First-principles data

[r²SCAN+rVV10] trigonal BaCaMgCl6 (P-31c): ΔH_f = -2.64 eV atom⁻¹
[r²SCAN+rVV10] monoclinic RbInP2S7 (C2): m_e* at 20° from the (100) plane normal = 1.4 mₑ, electron m* (∥ b) = 1.6 mₑ, electron effective mass at 20° from the c axis = 4.7 mₑ